Computed values

Q: What does HISS give for NaCl-type InSe?
A: The D(E) averaged from about 0.4 eV below to about 0.4 eV above EF is 0.380 states/eV per atom.

Task: estimate the r²SCAN-L result for neutral Au_Pd (site 1 of 3) in AuIn6Pd5 in #10 (24-site supercell) (remark: doubtful).
Answer: D(E) averaged from about 0.4 eV below to about 0.4 eV above EF 0.313 states/eV per atom

Task: estimate the r2SCAN result for Ir_Co (site 2 of 2) in Co4NiSi10 in #139 (6.25% Ir-doped).
Answer: D(E) averaged from about 0.4 eV below to about 0.4 eV above EF 0.273 states/eV per atom

Task: estimate the MGGAC result for a neutral Ga-on-Al antisite (9-fold site) in Ca2GaAl2 in C2/m (30-atom cell).
Answer: D(E) averaged from about 0.4 eV below to about 0.4 eV above EF 0.373 states/eV per atom